Calculated properties

amorphous-phase InGaZnO$_4$, Ga atom (bonded to 4 O; 3.15 Å from the defect) at an O vacancy (charge +2; the missing O was bonded to 1 Ga and 2 Zn; nearest metals Zn at 2.2 Å, Ga at 2.5 Å, Zn at 2.8 Å, Ga at 3.1 Å and Ga at 3.5 Å) by LAK on r²SCAN geometries (remark: such values missed their lab check; a learned potential made the glass) -> quadrupole coupling C_Q of ⁷¹Ga -28.3 MHz
amorphous gallium-zinc oxide (2:1 Ga:Zn), Ga atom (bonded to 4 O; 3.06 Å from the defect) (the higher in coupling of 2 such) at interstitial H (charge +1; as a hydroxyl; nearest metals Zn at 2.3 Å, Ga at 2.4 Å, Zn at 2.6 Å, Zn at 2.8 Å and Ga at 3.1 Å) by LAK on r²SCAN geometries (remark: such values missed their lab check; a learned potential made the glass) -> quadrupole coupling C_Q of ⁷¹Ga 13.7 MHz
amorphous-phase Ga$_2$O$_3$, Ga atom (bonded to 4 O at 1.84 to 1.87 Å), defect-free quenched configuration #3 by r²SCAN (remark: such values missed their lab check; a learned potential made the glass; the sign means little, as η is near 1) -> quadrupole coupling C_Q of ⁷¹Ga 9.6 MHz, field-gradient asymmetry η 0.97
a-In–Ga–Zn–O with cation ratio In:Ga:Zn = 1:2:1, Ga atom (bonded to 4 O at 1.84 to 1.86 Å), defect-free quenched configuration #3 by LAK on r²SCAN geometries (remark: such values missed their lab check; a learned potential made the glass) -> quadrupole coupling C_Q of ⁷¹Ga 10.6 MHz